DFT results

Task: estimate the LC-ωPBE-D3(BJ)/SMD//B3LYP-D4 result for the aqueous cleavage of the Si-Si bond of SiH(OSiH3)2-SiH3 (a cluster model of silicon's native oxide) by F⁻ (3 further explicit waters, etchant at 1 mol/L, an alternative to the lowest path found, associative path) (remark: this method missed its lab check; rough, as a constrained structure stands in for a saddle).
Answer: Gibbs energy barrier at 25 °C (largest rise from the reactants or any minimum reached first) 73.6 kJ/mol

Task: estimate the r2SCAN-D4/SMD//B3LYP-D4 result for the aqueous cleavage of the Si-Si bond of Si(SiH3)F2-SiH3 (a cluster model of silicon) by HF with HCl (3 further explicit waters, etchant at 1 mol/L, its parts already together, an alternative to the lowest path found, direct path with no adduct) (remark: this method missed its lab check).
Answer: Gibbs energy barrier at 25 °C (largest rise from the reactants or any minimum reached first) 105.6 kJ/mol

Q: What does LC-ωPBE-D3(BJ)/SMD//B3LYP-D4 give for the aqueous cleavage of the Ge-Sn bond of Ge(OH)3-SnH3 (a cluster model of GeSn) by HF (3 further explicit waters, etchant at 1 mol/L, associative path) (remark: this method missed its lab check)?
A: The Gibbs energy barrier at 25 °C (largest rise from the reactants or any minimum reached first) is 144.6 kJ/mol and the log10 of the Eyring rate per bond in s⁻¹ (25 °C, 1 mol/L of etchant) is -12.5.

Task: estimate the r2SCAN-D4/SMD//B3LYP-D4 result for the aqueous oxidation of the Si-H bond of Si(GeH3)(SiH3)(OH)-H (a cluster model of SiGe) by H2O2 (3 further explicit waters, etchant at 1 mol/L, an alternative to the lowest path found, multistep oxidation) (remark: this method missed its lab check).
Answer: Gibbs energy barrier at 25 °C (largest rise from the reactants or any minimum reached first) 88.4 kJ/mol

Q: What does ωB97M-V/SMD//B3LYP-D4 give for the aqueous-phase H3O⁺-promoted hydrolysis of the Si–O linkage in Si(CH3)3-OSi(CH3)3 (3 further explicit waters, etchant at 1 mol/L, direct path with no adduct) (remark: this method missed its lab check; a structure keeps a stray imaginary mode; probably too high, as the hydronium must stay beside the bond)?
A: The Gibbs energy barrier at 25 °C (largest rise from the reactants or any minimum reached first) is 83.5 kJ/mol, the log10 of the Eyring rate per bond in s⁻¹ (25 °C, 1 mol/L of etchant) is -1.8 and the log10 of the second-order Eyring rate constant per bond in L mol⁻¹ s⁻¹ (25 °C, dilute limit) is -1.8.

Task: estimate the ωB97M-V/SMD//B3LYP-D4 result for F⁻-assisted Si–Ge bond oxidation by H2O2 in water for the Si(GeH3)(OH)2-GeH3 cluster model of SiGe (3 further explicit waters, etchant at 1 mol/L, its parts already together, multistep oxidation) (remark: this method missed its lab check; ωB97M-V's barriers for Ge and SiGe are far above those from measured etch rates).
Answer: Gibbs energy barrier at 25 °C (largest rise from the reactants or any minimum reached first) 51.0 kJ/mol and log10 of the Eyring rate per bond in s⁻¹ (25 °C, 1 mol/L of preassociated etchant) 3.9

Task: estimate the LC-ωPBE-D3(BJ)/SMD//B3LYP-D4 result for the H3PO4-promoted aqueous-phase hydrolysis of the Si-O linkage in the Si(OSiH3)F2-OSiH3 cluster representing SiO2 (3 further explicit waters, etchant at 1 mol/L, associative path) (remark: this method missed its lab check).
Answer: Gibbs energy barrier at 25 °C (largest rise from the reactants or any minimum reached first) 56.4 kJ/mol and log10 of the Eyring rate per bond in s⁻¹ (25 °C, 1 mol/L of etchant) 2.9

Task: estimate the r2SCAN-D4/SMD//B3LYP-D4 result for the aqueous cleavage of the Si-N bond of Si(NHSiH3)(OSiH3)(OH)-NHSiH3 (a cluster model of silicon oxynitride) by H3PO4 (3 further explicit waters, etchant at 1 mol/L, an alternative to the lowest path found, associative path) (remark: this method missed its lab check; ωB97M-V's Si-N barriers are far below those from measured etch rates).
Answer: Gibbs energy barrier at 25 °C (largest rise from the reactants or any minimum reached first) 47.7 kJ/mol

Task: estimate the PBE0-D3(BJ)/SMD//B3LYP-D4 result for cleavage of the Si–O bond in Si(CH3)3-OSiH3, a molecular model of low-k organosilicate glass, by the OH⁻ ion in water (3 further explicit waters, etchant at 1 mol/L, associative path) (remark: this method missed its lab check).
Answer: Gibbs energy barrier at 25 °C (largest rise from the reactants or any minimum reached first) 77.8 kJ/mol and log10 of the Eyring rate per bond in s⁻¹ (25 °C, 1 mol/L of etchant) -0.8

Q: What does PBE0-D3(BJ)/SMD//B3LYP-D4 give for the aqueous cleavage of the Si-N bond of SiF3-NHSiH3 (a cluster model of silicon nitride) by acetic acid (3 further explicit waters, etchant at 1 mol/L, an alternative to the lowest path found, associative path) (remark: this method missed its lab check; rough, as a constrained structure stands in for a saddle; ωB97M-V's Si-N barriers are far below those from measured etch rates)?
A: The Gibbs energy barrier at 25 °C (largest rise from the reactants or any minimum reached first) is 45.8 kJ/mol.

Task: estimate the r2SCAN-D4/SMD//B3LYP-D4 result for the aqueous cleavage of the In-O bond of In(OH)2(H2O)-OSn(OH)3 (a cluster model of an oxide of In, Ga, Zn or Sn, such as IGZO or ITO) by H2O2 (keeping its O-O bond) (3 further explicit waters, etchant at 1 mol/L, a path on which the metal first binds the new group) (remark: this method missed its lab check; the metal has fewer neighbors than in many solids, so may react far more easily than its film; the metal may hold too few waters; ωB97M-V's barriers on metals are below measured ones; forms with a further bridge, which can be much lower, were left out).
Answer: Gibbs energy barrier at 25 °C (largest rise from the reactants or any minimum reached first) 35.1 kJ/mol and log10 of the Eyring rate per bond in s⁻¹ (25 °C, 1 mol/L of etchant) 6.6

Q: What does r2SCAN-D4/SMD//B3LYP-D4 give for Sn-N cleavage by F⁻(aq) in Sn(OH)3-NHSn(OH)3 (oxidized Sn nitride surface, cluster model) (3 further explicit waters, etchant at 1 mol/L, a path on which the metal first binds the new group) (remark: this method missed its lab check; the metal has fewer neighbors than in many solids, so may react far more easily than its film; the metal may hold too few waters; ωB97M-V's barriers on metals are below measured ones; forms with a further bridge, which can be much lower, were left out)?
A: The Gibbs energy barrier at 25 °C (largest rise from the reactants or any minimum reached first) is 75.9 kJ/mol and the log10 of the Eyring rate per bond in s⁻¹ (25 °C, 1 mol/L of etchant) is -0.5.

Q: What does ωB97M-V/C-PCM//B3LYP-D4 give for the HF-promoted aqueous-phase hydrolysis of the Si-O linkage in the Si(OSiH3)F2-OSiH3 cluster representing SiO2 (3 further explicit waters, etchant at 1 mol/L, an alternative to the lowest path found, associative path) (remark: this method missed its lab check)?
A: The Gibbs energy barrier at 25 °C (largest rise from the reactants or any minimum reached first) is 76.3 kJ/mol.

Q: What does ωB97M-V/C-PCM//B3LYP-D4 give for aqueous-phase Si–O bond scission by HF + H3O⁺ in the SiO2 model cluster Si(OH)3-OSi(OH)3 (3 further explicit waters, etchant at 1 mol/L, its parts already together, an alternative to the lowest path found, associative path) (remark: this method missed its lab check)?
A: The Gibbs energy barrier at 25 °C (largest rise from the reactants or any minimum reached first) is 60.0 kJ/mol.

Q: What does ωB97M-V/SMD//B3LYP-D4 give for water-induced Ge–Ge bond scission in the GeH(OH)2-GeH3 cluster model of germanium in aqueous solution (3 further explicit waters, in pure water, direct path with no adduct) (remark: this method missed its lab check; ωB97M-V's barriers for Ge and SiGe are far above those from measured etch rates)?
A: The Gibbs energy barrier at 25 °C (largest rise from the reactants or any minimum reached first) is 147.6 kJ/mol and the log10 of the Eyring rate per bond in s⁻¹ (25 °C, in pure water) is -13.1.

Task: estimate the r2SCAN-D4/SMD//B3LYP-D4 result for HCl-induced Al–O bond scission in Al(OH)2(H2O)-OSi(OH)3 (a cluster representing aluminum silicate) in water (3 further explicit waters, etchant at 1 mol/L, its parts already together, a path on which the metal first binds the new group) (remark: this method missed its lab check; the metal has fewer neighbors than in many solids, so may react far more easily than its film; the metal may hold too few waters; ωB97M-V's barriers on metals are below measured ones; forms with a further bridge, which can be much lower, were left out).
Answer: Gibbs energy barrier at 25 °C (largest rise from the reactants or any minimum reached first) 46.2 kJ/mol and log10 of the Eyring rate per bond in s⁻¹ (25 °C, 1 mol/L of preassociated etchant) 4.7

Q: What does PBE0-D3(BJ)/SMD//B3LYP-D4 give for the aqueous cleavage of the Si-O bond of SiF-O at a corner of the cage Si4O6, whose other corners bear H (a cluster model of SiO2) by acid hydrolysis with H3O⁺ (3 further explicit waters, etchant at 1 mol/L, associative path) (remark: this method missed its lab check; probably too high, as the hydronium must stay beside the bond)?
A: The Gibbs energy barrier at 25 °C (largest rise from the reactants or any minimum reached first) is 66.4 kJ/mol and the log10 of the Eyring rate per bond in s⁻¹ (25 °C, 1 mol/L of etchant) is 1.2.

Q: What does ωB97M-V/C-PCM//B3LYP-D4 give for the oxidation of the Ge–H bond in the germanium cluster model GeH(GeH3)2-H by HO2⁻ in water (no further explicit waters, etchant at 1 mol/L, one-step oxidation) (remark: this method missed its lab check; B3LYP-D4 and ωB97M-V disagree, so the saddle may be misplaced; probably too high, as this functional overestimates saddles with a long O-O bond; with so few waters the separated reactants lie too high, so the etchant seems too reactive; ωB97M-V's barriers for Ge and SiGe are far above those from measured etch rates)?
A: The Gibbs energy barrier at 25 °C (largest rise from the reactants or any minimum reached first) is 105.1 kJ/mol and the log10 of the Eyring rate per bond in s⁻¹ (25 °C, 1 mol/L of etchant) is -5.6.

Task: estimate the r2SCAN-D4/SMD//B3LYP-D4 result for the aqueous cleavage of the Hf-O bond of Hf(OH)3-OTi(OH)3 (a cluster model of doped or mixed HfO2) by H3PO4 (3 further explicit waters, etchant at 1 mol/L, an alternative to the lowest path found, a path on which the metal first binds the new group) (remark: this method missed its lab check; rough, as a constrained structure stands in for a saddle; the metal has fewer neighbors than in many solids, so may react far more easily than its film; the metal may hold too few waters; ωB97M-V's barriers on metals are below measured ones; forms with a further bridge, which can be much lower, were left out).
Answer: Gibbs energy barrier at 25 °C (largest rise from the reactants or any minimum reached first) 80.0 kJ/mol

Task: estimate the LC-ωPBE-D3(BJ)/SMD//B3LYP-D4 result for the aqueous cleavage of the Si-Si bond of Si(SiH3)(NH2)(OH)-SiH3 (a cluster model of silicon with nitrogen) by OH⁻ (3 further explicit waters, etchant at 1 mol/L, associative path) (remark: this method missed its lab check).
Answer: Gibbs energy barrier at 25 °C (largest rise from the reactants or any minimum reached first) 50.6 kJ/mol and log10 of the Eyring rate per bond in s⁻¹ (25 °C, 1 mol/L of etchant) 3.9

Task: estimate the ωB97M-V/SMD//B3LYP-D4 result for the aqueous cleavage of the Si-O bond of SiH3-OSiH3 (a cluster model of hydrogen silsesquioxane) by water (helped by H3PO4) (3 further explicit waters, etchant at 1 mol/L, direct path with no adduct) (remark: this method missed its lab check).
Answer: Gibbs energy barrier at 25 °C (largest rise from the reactants or any minimum reached first) 76.9 kJ/mol, log10 of the Eyring rate per bond in s⁻¹ (25 °C, 1 mol/L of etchant) -0.7 and log10 of the second-order Eyring rate constant per bond in L mol⁻¹ s⁻¹ (25 °C, dilute limit) -0.7

Q: What does ωB97M-V/C-PCM//B3LYP-D4 give for the SiH(GeH3)2-SiH3/HF2⁻ etch reaction (SiGe cluster model, Si-Si bond breaking, aqueous) (3 further explicit waters, etchant at 1 mol/L, associative path) (remark: this method missed its lab check)?
A: The Gibbs energy barrier at 25 °C (largest rise from the reactants or any minimum reached first) is 115.5 kJ/mol and the log10 of the Eyring rate per bond in s⁻¹ (25 °C, 1 mol/L of etchant) is -7.4.

Q: What does LC-ωPBE-D3(BJ)/SMD//B3LYP-D4 give for water-induced Ti–O bond scission in aqueous TiF3-OTi(OH)3 (a molecular model of TiO2) (3 further explicit waters, in pure water, hydrolysis) (remark: this method missed its lab check; the metal has fewer neighbors than in many solids, so may react far more easily than its film; the metal may hold too few waters; ωB97M-V's barriers on metals are below measured ones; forms with a further bridge, which can be much lower, were left out)?
A: The Gibbs energy barrier at 25 °C (largest rise from the reactants or any minimum reached first) is 52.5 kJ/mol and the log10 of the Eyring rate per bond in s⁻¹ (25 °C, in pure water) is 3.6.

Task: estimate the DLPNO-CCSD(T)/CBS//B3LYP-D4 plus ωB97M-V/SMD solvation result for Si-Si bond cleavage in SiH2(OH)-SiF3 (a cluster model of silicon) by HF in aqueous solution (3 further explicit waters, etchant at 1 mol/L, associative path) (remark: this method missed its lab check).
Answer: Gibbs energy barrier at 25 °C (largest rise from the reactants or any minimum reached first, even off the path) 50.2 kJ/mol and log10 of the Eyring rate per bond in s⁻¹ (25 °C, 1 mol/L of etchant) 4.0

Q: What does r2SCAN-D4/SMD//B3LYP-D4 give for the aqueous cleavage of the Si-N bond of Si(OH)3-NHSiH3 (a cluster model of silicon nitride) by water (helped by H2SO4) (3 further explicit waters, etchant at 1 mol/L, its parts already together, associative path) (remark: this method missed its lab check; ωB97M-V's Si-N barriers are far below those from measured etch rates)?
A: The Gibbs energy barrier at 25 °C (largest rise from the reactants or any minimum reached first) is 24.4 kJ/mol and the log10 of the Eyring rate per bond in s⁻¹ (25 °C, 1 mol/L of preassociated etchant) is 8.5.

Q: What does r2SCAN-D4/SMD//B3LYP-D4 give for the aqueous cleavage of the Si-Si bond of Si(SiH3)2(OH)-SiH3 (a cluster model of silicon) by water (2 further explicit waters, in pure water, a second alternative to the lowest path found, direct path with no adduct) (remark: this method missed its lab check)?
A: The Gibbs energy barrier at 25 °C (largest rise from the reactants or any minimum reached first) is 111.4 kJ/mol.

Task: estimate the ωB97M-V/C-PCM//B3LYP-D4 result for the aqueous cleavage of the Si-N bond of SiF3-NHSi(OH)3 (a cluster model of silicon nitride) by OH⁻ (3 further explicit waters, etchant at 1 mol/L, an alternative to the lowest path found, associative path) (remark: this method missed its lab check; ωB97M-V's Si-N barriers are far below those from measured etch rates).
Answer: Gibbs energy barrier at 25 °C (largest rise from the reactants or any minimum reached first) 73.1 kJ/mol

Q: What does ωB97M-V/SMD//B3LYP-D4 give for the combined attack of HF(aq) and H3O⁺(aq) that cleaves the Si–N bond in silicon nitride modeled as the cluster Si(OH)3-N(SiH3)2 (3 further explicit waters, etchant at 1 mol/L, its parts already together, associative path) (remark: this method missed its lab check; ωB97M-V's Si-N barriers are far below those from measured etch rates)?
A: The Gibbs energy barrier at 25 °C (largest rise from the reactants or any minimum reached first) is 53.2 kJ/mol and the log10 of the Eyring rate per bond in s⁻¹ (25 °C, 1 mol/L of preassociated etchant) is 3.5.

Q: What does ωB97M-V/C-PCM//B3LYP-D4 give for Si-Si bond cleavage in SiH(SiH3)(OH)-SiH3 (a cluster model of silicon) by HF in aqueous solution (3 further explicit waters, etchant at 1 mol/L, an alternative to the lowest path found, associative path) (remark: this method missed its lab check)?
A: The Gibbs energy barrier at 25 °C (largest rise from the reactants or any minimum reached first) is 100.3 kJ/mol.

Task: estimate the PBE0-D3(BJ)/SMD//B3LYP-D4 result for the aqueous cleavage of the Si-O bond of Si(OH)3-OSO2OH (a cluster model of SiO2 in sulfuric acid) by H3PO4 (3 further explicit waters, etchant at 1 mol/L, associative path) (remark: this method missed its lab check).
Answer: Gibbs energy barrier at 25 °C (largest rise from the reactants or any minimum reached first) 43.1 kJ/mol and log10 of the Eyring rate per bond in s⁻¹ (25 °C, 1 mol/L of etchant) 5.2

Q: What does PBE0-D3(BJ)/SMD//B3LYP-D4 give for the aqueous oxidation of the Si-Si bond of Si(SiH3)(CH3)(OH)-SiH3 (a cluster model of silicon with carbon) by H2O2 (3 further explicit waters, etchant at 1 mol/L, multistep oxidation) (remark: this method missed its lab check)?
A: The Gibbs energy barrier at 25 °C (largest rise from the reactants or any minimum reached first) is 106.4 kJ/mol and the log10 of the Eyring rate per bond in s⁻¹ (25 °C, 1 mol/L of etchant) is -5.8.

Task: estimate the ωB97M-V/C-PCM//B3LYP-D4 result for B–O hydrolysis assisted by H3PO4(aq) in borosilicate glass modeled as the B(OH)F–OSi(OH)3 cluster (3 further explicit waters, etchant at 1 mol/L, associative path) (remark: this method missed its lab check).
Answer: Gibbs energy barrier at 25 °C (largest rise from the reactants or any minimum reached first, even off the path) 61.2 kJ/mol and log10 of the Eyring rate per bond in s⁻¹ (25 °C, 1 mol/L of etchant) 2.1